Simulation summary

crystal; symmetry; functional; formation energy per atom [eV/atom]
RbNbO₂F₂; Ama2, orthorhombic; r2SCAN meta-GGA; -3.10
CsCuPTe₂Se; P2₁/c, monoclinic; r2SCAN meta-GGA; -0.51
BaPb2F6; P-3m1; r2SCAN+rVV10; -3.13
HfTiN; Cmmm, orthorhombic; r2SCAN meta-GGA; -1.39